Simulation summary

K2SbB3O8 (space group P2_1/c), 121Sb Mössbauer spectrum / r2SCAN / isomer shift against InSb (Sb): 8.55 mm/s / quadrupole coupling (Sb): 5.97 mm/s / field gradient Vzz (Sb): -13.6 ×10²¹ V/m² / field gradient's asymmetry (Sb): 0.21